| Compound | Symmetry | Case | Theory | Shortest C-Mo distance [Å] |
|---|---|---|---|---|
| cubic molybdenum | Im3̄m | W_Mo-C_i pair, 108-site supercell, 1.96 Å apart, sharing 4 host neighbours, C beside 5 Mo | r2SCAN | 1.94 |